DFT results

trigonal CaZnSnF₆ [P312] | r2SCAN | average net Bader charge per Ca atom 1.67 e | average net Bader charge per Zn atom 1.51 e | average net Bader charge per Sn atom 1.69 e | average net Bader charge per F atom -0.81 e
tetragonal Zr₃Ni₂Ru [P4/mmm] | r2SCAN | mean atomic volume 16.7 Å³ per atom